formula, symmetry, system, functional, remark, result
Nb4O12V, "P1, No. 1", -, DFT-HSE06, doubtful, calculated maximum gap around the Fermi energy 2.974 eV
Ag3Au2Mg2(100), "C2/m, No. 12", 13.2 Å thick film, DFT-PBEsol, -, specific surface energy 1.21 J m⁻²
beta-Li3TaO4, C2/c, "Re substituting for Ta, 1 in 4", DFT (LDA), -, total spin magnetic moment of the cell 2 μ_B; maximum local spin moment 1.275 μ_B
AlNb2Ru6Ti3, "Pmm2, No. 25", "neutral Al on the Nb site (site 2 of 2), 24-atom supercell", LAK, -, "near-Fermi-level density of states (DOS, window half-width ≈ 0.4 eV) 0.198 states/eV per atom"